First-principles data

1. kesterite-type SnZnCu2Se4: r2SCAN+rVV10 density 5.72 g/cm³, energy above competing phases 8 meV/atom, cohesive energy 3.49 eV/atom; vs expt.: density 5.67 g/cm³
2. MoSn7O16 [C2]: r2SCANh density 6.99 g/cm³, energy above competing phases 35 meV/atom
3. Ag2S2O7 [P-1]: r2SCAN density 4.57 g/cm³, energy above competing phases -48 meV/atom, cohesive energy 3.92 eV/atom
4. AgInS2 [Pna21]: r2SCAN+rVV10 density 4.91 g/cm³, energy above competing phases -9 meV/atom, cohesive energy 3.55 eV/atom; vs expt.: AgInS2 (chalcopyrite, I-42d): density 5 g/cm³ (low-temperature form)
5. ZnRu4P2 [I4/mmm]: r2SCAN density 9.87 g/cm³, energy above competing phases 191 meV/atom, cohesive energy 5.04 eV/atom, states at Fermi level 0.62 per eV per atom
6. InZr4C2Sb [P-6m2]: r2SCAN density 7.13 g/cm³, cohesive energy 6.23 eV/atom, states at Fermi level 0.345 per eV per atom
7. TiB [Cmcm]: r2SCAN density 4.60 g/cm³, cohesive energy 6.33 eV/atom, states at Fermi level 0.464 per eV per atom; vs expt.: TiB (Pnma): density 4.5 g/cm³, cohesive energy 279 kcal/mol (298 K)
8. B1 YN, treated as non-magnetic: r2SCAN density 5.82 g/cm³, cohesive energy 6.41 eV/atom; vs expt.: YN (Fm-3m): density 5.89 g/cm³ (X-ray density), cohesive energy 1197 kJ/mol (heats of formation)